DFT results

CsKHgSe2 (space group I-4m2) / MS1 / heat of formation: -0.76 eV/atom
TaRhNi2 (space group No. 123) / PET-OMAD-S (machine-learned potential) / mean atomic volume: 12.7 Å^3/atom
MgAg3 (space group No. 47) / HISS / density of states within about 0.2 eV of the Fermi energy: 0.236 states/eV per atom / mean carrier speed at the Fermi energy: 12.49 10⁵ m/s
Sn3SiO8 (space group No. 71) / r²SCAN (remark: without LO-TO splitting) / highest optical phonon frequency at Γ: 829 cm^-1
GeSiC2 (space group P-4m2), at 8 GPa / MGGAC / calculated E_g (direct): 2.422 eV
TiZrNb2Si2 (space group No. 107) / GGA-PBEsol / lowest zone-centre optic mode frequency (negative when imaginary): 136.1 cm^-1
CrAu4 (space group C2/m), +1.5% biaxial strain in the (001) plane / HISS / calculated bandgap energy: 0.00 eV
WSTe (space group No. 160), -1% isotropic strain within the (0001) plane / rVV10 / lowest zone-centre optic mode frequency (negative when imaginary): 19.67 cm^-1